Computed values

Task: estimate the transition-state theory on rev-vdW-DF2//r2SCAN+rVV10 result for Si2Cl6 adsorbed on a full inhibitor layer of butanethiol (bound by BuSH → C4H9S* + ½ H2; 6.1 per nm²) on clean W(110) surface (1.48 nm² cell, gas at 10 Pa) (remark: not checked against measurements; with estimated vibrations).
Answer: common logarithm of the fraction of sites occupied by the intact molecule at equilibrium at 400 °C, disregarding reactions -11.6